Computed values

Formula	Symmetry	System	Functional	Result
CuAuAl₂Se₄	I4̄	-	DFT (PBEsol)	formation energy -0.52 eV/atom
HfZrBiSb	P-3m1	(11-20) surface, 8.2 Å film	PET-OMAD-S (machine-learned potential)	surface energy 1.08 J m-2
MgIr₄Zn₂Ga	P4/mmm	Pb at the Ga position, substituted fraction x = 1/4	DFT (PBEsol)	substitution energy 2.28 eV
TiMn2Ga3	Cmmm	-	MACE-MPA-0 (machine-learned potential)	GH 62.66 GPa; Young's modulus (Voigt–Reuss–Hill average) 158.1 GPa; Hill-averaged Poisson ratio 0.262; longitudinal sound velocity vl (polycrystalline) 5.264 km s⁻¹; aggregate shear-wave velocity VS 2.991 km s⁻¹; θD from the mean sound velocity 406.0 K
ordered Hf₀.₅Zr₀.₅C	P3̄m1	neutral vacant C site (next to 6 Zr), 36-atom simulation cell, with respect to the elemental phases	r2SCAN meta-GGA	defect formation energy 1.10 eV
TaNb₂Si₆	C222	-	PET-OMAD-S (machine-learned potential)	θD from the mean sound velocity 568.4 K
cupric oxide (CuO)	P4₂/mmc	-	HISS	density of electronic states g(E) within roughly 0.4 eV on either side of the Fermi level 0.403 states/eV per atom
IrCoGe₂	Fm3̄m	In at the Ge position, substituted fraction x = 1/16	DFT (PBEsol)	total magnetization of the cell 11.45 Bohr magnetons; maximum site-projected spin moment 1.161 Bohr magnetons
VNiGe(001) surface	P2₁/m	t_film = 13.4 Å	r2SCAN meta-GGA	surface energy 2.59 J m-2
Na₂LiTaS₄	P4̄2m	Zr at the Ta position, substituted fraction x = 1/4	HSE06 hybrid DFT	calculated width of the largest electronic gap close to EF 3.629 eV; total magnetization of the cell 1 Bohr magnetons; maximum site-projected spin moment 0.158 Bohr magnetons
In₂Te	-	(100) slab, approximately 9 Å thick, with Ag on the outermost In sites	r2SCAN meta-GGA	calculated energy gap 0.00 eV
Sc3BiN	R-3m	-	HSEsol	atomic volume 17.5 Å^3/atom